DFT results

| Compound | Space group | System | Method | Surface energy σ [J/m²] |
|---|---|---|---|---|
| Hf2Mo2CN(100) | Cmmm | 3.5 Å film | PBEsol | 2.4 |